C14H8N2 in C2/c, #15 by r²SCAN+rVV10 → field gradient Vzz (N) -7.80 ×10²¹ V/m², field gradient's asymmetry (N) 0.14, quadrupole coupling size (N) 3.86 MHz, highest NQR line (N) 3.02 MHz
K4ZnBi2 in C2221 by r²SCAN+rVV10 → mean Bader basin volume (K) 26.4 Å³, mean Bader basin volume (Zn) 35.3 Å³, mean Bader basin volume (Bi) 68.6 Å³
orthorhombic CuGeO3 by DFT-r2SCAN → hole mass (along b) 2.3 m_e, hole mass (along c) 6.2 m_e, hole mass (along a) 17 m_e
LaNi9Ge4 (lanthanum nickel germanide) in I4/mcm, #140 by DFT-r2SCAN → volume 13 Å³ per atom
CaCo2Ga2B in P4/mmm by DFT-r2SCAN → field gradient Vzz (Ca) -1.68 ×10²¹ V/m², field gradient's asymmetry (Ca) 0.00, quadrupole coupling size (Ca) 1.66 MHz, highest NQR line (Ca) 0.355 MHz, field gradient Vzz (Co) 3.89 ×10²¹ V/m², field gradient's asymmetry (Co) 0.43
Sc-Ir-Ag compound Sc4IrAg3 in P4/mmm, #123 by DFT-r2SCAN → permittivity at 633 nm (ε1) -2.8, permittivity at 633 nm (ε2) 7.3
Ta-Nb-Mo compound Ta3Nb2Mo2 in R-3m, #166 by DFT-r2SCAN → states at Fermi level with spin-orbit coupling 0.97 per eV per atom
Mg-Ag-Au compound Mg2Ag2Au3 in C2/m, #12 by DFT-r2SCAN → electrons per atom (filled shells, Ag 4d) 9.9, band centre from the Fermi level (filled shells, Ag 4d) -5.05 eV, electrons per atom (filled shells, Au 5d) 9.8, band centre from the Fermi level (filled shells, Au 5d) -4.76 eV